{"compound": "YAgS2", "space_group": "I4_1/amd, no. 141", "method": "AM05", "hole effective mass (harmonic mean over directions) [m_0]": 0.484}
{"compound": "La6Ga2NO", "space_group": "Fm-3m", "method": "DFT-r2SCAN", "remark": "without LO-TO splitting", "highest phonon wavenumber at q = 0 (without LO–TO splitting) [cm⁻¹]": 370}